When the gas-phase dissociation CF3COMe → CF3CO + CH3 (parent molecule: 1,1,1-trifluoroacetone) is calculated with r2SCAN-D4//ωB97X-D3(BJ) (remark: not checked against measurements), the bond dissociation energy at 0 K is 3.54 eV.
When Pt2Ga3 (space group P-3m1) (r2SCAN structure) is calculated with HSE06 + Boltzmann transport with a constant mean free path (remark: the same calculation in r2SCAN missed its lab check), the apparent carrier density from the size of the mean Hall coefficient at 295 K is 1.66 ×10²² cm⁻³ and the Hall mobility at 295 K per nm of mean free path is 2.29 cm²/(V s).
When InGaZnO4 (R3m) with W on 25% of the Ga sites (3.1×10²¹ cm⁻³) (crystal with Ga and Zn in separate layers, periodic array of neutral dopants, at the undoped r2SCAN lattice, site symmetry m, no spin-orbit coupling) is calculated with TASK on r2SCAN geometries (remark: the same calculation in HSE06 missed its lab check; another form is close in energy, and other methods may prefer it; dopant states pin the Fermi level, so the carrier count is an estimate), the Fermi level above the valence band edge is 3.365 eV and the rise of the absorption edge is 0.669 eV.
When the pre-reactive complex for the silylation reaction ScBr3 + SiH2Cl2 → Sc(SiHCl2)Br2 + HBr in the gas phase (singlet state) is calculated with PBE0-D3(BJ)//ωB97X-D3(BJ) (remark: not checked against measurements), the enthalpy at 298 K relative to the separated reactants is -69.1 kJ/mol.
We ran binary-encounter-Bethe (BEB) theory on Hartree-Fock orbitals with an ωB97M-V threshold on gaseous SiHCl3 (name: trichlorosilane (TCS)) (remark: not checked against measurements) and found that its total electron-impact ionization cross section at 100 eV is 11.3 Å², its total electron-impact ionization cross section at 200 eV is 8.76 Å², its total electron-impact ionization cross section at 500 eV is 5.01 Å² and its total electron-impact ionization cross section at 1000 eV is 3.00 Å².
When the gas-phase reaction ReO3Me → ReO2Me + O is calculated with a collision-limit estimate on ωB97M-V//PBE0-D3(BJ) (remark: not checked against measurements; a ground state's spin is unsure), the log10 of an upper bound on the high-pressure rate constant in s⁻¹ (200 °C) is -49.8, the log10 of an upper bound on the high-pressure rate constant in s⁻¹ (300 °C) is -38.0 and the log10 of an upper bound on the high-pressure rate constant in s⁻¹ (400 °C) is -29.7.
We ran r2SCAN+rVV10//rev-vdW-DF2 on Rh(cyclo[C(CH2)CHCHCHCH])(chd) adsorbed on Rh(111) (chd: 1,3-cyclohexadiene) (remark: the same calculation in rev-vdW-DF2 missed its lab check; the slab's lower magnetic state isn't used) and found that its formation energy (against Rh(s), CH4(g) and H2(g)) is 11.04 eV.
When gaseous CH2ClI⁺ (doublet, cation of: chloroiodomethane) is calculated with ωB97X-D3(BJ), the Hirshfeld spin population on the Cl atom is 0.24 and the Hirshfeld spin population on the I atom is 0.75.
When the fluorine–neon neutral-atom pair in isolation (lowest-energy electronic solution found, vs. two non-interacting atoms) is calculated with scalar-relativistic ωB97M-V (remark: not checked against measurements), the interaction energy (0.07 Å apart) is 11654.9 eV, the interaction energy (0.1 Å apart) is 6915.8 eV, the interaction energy (0.125 Å apart) is 4848.6 eV, the interaction energy (0.15 Å apart) is 3571.3 eV, the interaction energy (0.2 Å apart) is 2156.8 eV and the interaction energy (0.25 Å apart) is 1413.4 eV.
We ran LAK on r2SCAN geometries on a Ga atom (with a share of the trapped electrons; neighbours O at 1.87, 1.88 and 1.93 Å; nearest metal In at 2.95 Å; 3.69 Å from the defect) at interstitial H (charge -1; as a hydroxyl; nearest metals Ga at 2.2 Å, Ga at 2.5 Å, Ga at 2.7 Å, Zn at 2.8 Å and In at 3.0 Å) in InGaZnO4 in the amorphous state (remark: such values missed their lab check; a learned potential made the glass; metals trap two of the electrons, and in HSE06 such forms are almost never as stable as charge +1; includes a lasting rearrangement of the glass) and found that its quadrupole coupling C_Q of ⁷¹Ga is 15.0 MHz and its field-gradient asymmetry η is 0.29.
When the gas-phase reaction Mg(NEtMe)2 → MgH(NEtMe) + MeN=CHMe is calculated with transition-state theory on CCSD(T)//PBE0-D3(BJ) (remark: not checked against measurements; the saddle lies below the separated products), the log10 of the high-pressure rate constant in s⁻¹ (200 °C) is -0.3, the log10 of the high-pressure rate constant in s⁻¹ (300 °C) is 2.1 and the log10 of the high-pressure rate constant in s⁻¹ (400 °C) is 3.9.
We ran RPBE//rev-vdW-DF2 on the TiSi(210) surface reaction SiClI* → SiI* + Cl* (Si-terminated slab, cell edges b < c < a) (remark: not checked against measurements) and found that its reaction energy (each species adsorbed separately) is -0.01 eV.
We ran transition-state theory on optB88-vdW//r2SCAN+rVV10 on the reaction C4H9S* + H2O → BuSH + OH* at a full inhibitor layer of butanethiol (bound by BuSH → C4H9S* + ½ H2; 5.9 per nm²) on bare Mo(110) (1.54 nm² cell, gas at 10 Pa) (remark: r2SCAN+rVV10 missed its lab check on layers' densities and losses; a higher saddle may lie on the way; the loss may only thin the layer) and found that its log10 of the net rate per site in s⁻¹, ignoring competing reactions (150 °C) is -11.8, its log10 of the net rate per site in s⁻¹, ignoring competing reactions (250 °C) is -8.2, its log10 of the net rate per site in s⁻¹, ignoring competing reactions (350 °C) is -5.8 and its log10 of the net rate per site in s⁻¹, ignoring competing reactions (450 °C) is -4.1.
We ran ωB97M-V/SMD//B3LYP-D4 on the intermediate (INT) along the aqueous-phase pathway for Nb–O bond breaking by F⁻ in the NbO(OH)2-ONbO(OH)2 cluster model of Nb2O5 (3 further explicit waters, etchant at 1 mol/L, a path on which the metal first binds the new group; at this point: with the bond whole and a new group other than water on the metal) and found that its Nb-O Wiberg bond order (bond to the leaving group) is 0.54, its intrinsic atomic orbital charge on the central Nb is 1.83 e, its intrinsic atomic orbital charge on the leaving O is -0.83 e and its Nb-F Wiberg bond order (new bond) is 0.56.
When the band of the symmetric C-H stretch of CH3 bonded to Al (2 modes per cell) at the reacting site after the step Si-H* + AlMe3 → Si-AlMe2* + CH4 on H/Si(100)-(2×1) at 1 ML coverage (one H on each dimerized Si) (1.2 nm² per periodic cell) is calculated with r2SCAN+rVV10 (remark: the product may have lower forms), the harmonic wavenumber of the band's lowest mode is 2989 cm-1 and the harmonic wavenumber of the band's highest mode is 2994 cm-1.
We ran ωB97M-V//ωB97X-D3(BJ) on the gas-phase dissociative ionization e⁻ + Sn(allyl)2 → Sn(allyl) + allyl⁺ + 2 e⁻ (remark: not checked against measurements) and found that its thermochemical threshold energy at 0 K is 9.83 eV.
We ran DFT (r2SCAN) on the N_i defect in monoclinic HfO2 (N↑ − N↓ equivalent to 1 μB at q = -2 and 0 μB at q = -3) (remark: one charge is never the lowest (negative U); the same atoms are lower as another defect; the carrier changes its orbital on the way; such barriers missed their lab check, and real ones can be far lower) and found that its classical capture barrier from the configuration-coordinate curves (electron capture at charge -2) is 0.08 eV and its Marcus capture barrier (electron capture at charge -2) is 0.05 eV.
We ran DFT (r2SCAN) on a Zn atom (bonded to 4 O; 3.66 Å from the defect) at interstitial H (charge +1; as a hydroxyl; nearest metals Zn at 2.5 Å, Zn at 2.7 Å, Zn at 2.8 Å, Ga at 2.8 Å and Ga at 3.1 Å) in a-GaZnO (Ga:Zn = 1:2) (remark: not checked against measurements; a learned potential made the glass; includes a lasting rearrangement of the glass; without the cell's charged background, about 0.2 eV higher per unit of positive charge; with the core hole its sign may differ) and found that its initial-state Zn 1s binding-energy shift (relative to its element's mean in the defect-free film) is -0.60 eV and its initial-state Zn 1s binding-energy shift (relative to the same atom without the defect) is -0.09 eV.
We ran PBEsol + transition-state theory with r2SCAN vibrations on the Hf adatom on the Al-terminated (112) surface of tetragonal Al3Hf (Strukturbericht D0_22) (surface atoms repositioned to the most stable arrangement identified in the cell of the ideal termination) (remark: the same calculation in r2SCAN missed its lab check on pure metals' adatoms; its lowest form is Hf on Al's site plus Al adatom; a lower path may exist; no saddle was resolved above the path's highest minimum; the saddle point is unconfirmed) and found that its log10 of the defect's own diffusion coefficient in cm²/s at 300 °C (along [11-1]) is -16.4, its log10 of the surface mass-transport diffusivity δD in cm³/s at 100 °C (along [11-1], stoichiometric crystal) is -54.5, its log10 of the surface mass-transport diffusivity δD in cm³/s at 300 °C (along [11-1], stoichiometric crystal) is -38.7 and its log10 of the surface mass-transport diffusivity δD in cm³/s at 400 °C (along [11-1], stoichiometric crystal) is -34.3.
When the gas-phase reaction TaBr4⁻ → TaBr3 + Br⁻ is calculated with ωB97M-V//ωB97X-D3(BJ) (remark: not checked against measurements; a ground state's spin is unsure), the dissociation energy at 0 K is 2.71 eV.
When the production of NH2⁻ plus SnF2 by dissociative attachment of a free electron to vapor-phase SnF2(NH2) is calculated with B2GP-PLYP-D3(BJ)//ωB97X-D3(BJ) (remark: not checked against measurements), the thermochemical threshold energy at 0 K is 0.32 eV.
When the (N_C + O_C) complex in cubic diamond (C) (defect charge +1, point group C3v) is calculated with DFT (r2SCAN), the mean distance from N to 3 C neighbours (for the defect's N) is 1.456 Å, the mean distance from O to 3 C neighbours (for the defect's O) is 1.515 Å and the net spin moment is 0 μB.
We ran ωB97M-V with measured sublimation enthalpies and rev-vdW-DF2's formation energy of the solid on the reaction Ru(EtCp)2(g) + 1/2 [Al(N(CH3)2)3]2(g) → RuAl(s) + 47/20 cyclo[C(CHCH3)CHCHCHCH](g) + 11/20 CH3NCH2(g) + 49/20 HCN(g) + 6 H2(g) (remark: this method missed its lab check) and found that its reaction enthalpy at 298 K is 8.91 eV.
When the surface reaction CCCC_ads → CCC_ads + C_ads at the Al-terminated (110) surface of Al3Ta is calculated with harmonic transition-state theory on rev-vdW-DF2 (remark: this method missed its lab check on barriers), the log10 of the forward rate constant in s⁻¹ (200 °C) is -2.3, the log10 of the forward rate constant in s⁻¹ (300 °C) is 0.5, the log10 of the forward rate constant in s⁻¹ (400 °C) is 2.5 and the log10 of the backward rate constant in s⁻¹ (300 °C, per site at unit coverages) is -4.1.